Formula; Case; Functional; Remark; C_Q(⁷¹Ga) [MHz]
InGaZnO4 (amorphous, low density, 5.53 g/cm³); "Ga atom (bonded to 4 O; 3.77 Å from the defect) at interstitial H (charge +1; as a hydroxyl; nearest metals In at 2.5 Å, Zn at 2.6 Å, Zn at 2.8 Å, Ga at 2.9 Å and Zn at 3.2 Å)"; LAK on r2SCAN geometries; "such values missed their lab check; a learned potential made the glass"; 22.4